First-principles data

DFT-r2SCAN run on Zn₂OsMn₄TcC [Pmmm] finished: energy gain of the most stable spin configuration, collinear or otherwise, over ferromagnetic alignment = 0.0 meV per magnetic atom
DFT-r2SCAN run on Co₉Si [R3̄m] finished: energy gain of the most stable spin configuration, collinear or otherwise, over ferromagnetic alignment = 0.0 meV per magnetic atom
r2SCAN+U run on Mn7Fe16O32 [P-1] finished: energy gain of the most stable spin configuration, collinear or otherwise, over ferromagnetic alignment = 200 meV per magnetic atom
DFT-r2SCAN run on OsYO₄ [P2₁] finished: energy gain of the most stable spin configuration, collinear or otherwise, over ferromagnetic alignment = 174 meV per magnetic atom
r2SCAN+U run on Rh₅InFe₆O₁₈ [P3] finished: energy gain of the most stable spin configuration, collinear or otherwise, over ferromagnetic alignment = 106 meV per magnetic atom, magnetization allowing for noncollinear spins = 0.37 T, net magnetization per magnetic atom after relaxation of the spin directions = 1.67 μB
DFT-r2SCAN run on Al₂CoMn₅Ta₄ [C2/m] finished: energy gain of the most stable spin configuration, collinear or otherwise, over ferromagnetic alignment = 87 meV per magnetic atom
r2SCAN+U run on Mo₂O₅ [C2/c] finished: energy gain of the most stable spin configuration, collinear or otherwise, over ferromagnetic alignment = 2 meV per magnetic atom
r2SCAN+U run on Rb13Fe17O32 [I-4] finished: energy gain of the most stable spin configuration, collinear or otherwise, over ferromagnetic alignment = 332 meV per magnetic atom